Computed values

compound & symmetry & functional & result \\
\hline
inverse spinel magnesium orthostannate & Imma & DFT-HSE06 & calculated minimum vertical gap between the valence and conduction bands 4.48 eV \\
CaAgF3 & R3c & DFT-HSE06 & calculated minimum vertical gap between the valence and conduction bands 4.38 eV \\
O′3-type Co2Na3O6Sb & - & r2SCAN+U & calculated minimum vertical gap between the valence and conduction bands 2.48 eV; calculated SOC-corrected band gap 2.25 eV \\
triclinic Au8Br7CoCs8I16 & P1 & DFT-HSE06 & calculated minimum vertical gap between the valence and conduction bands 0.54 eV \\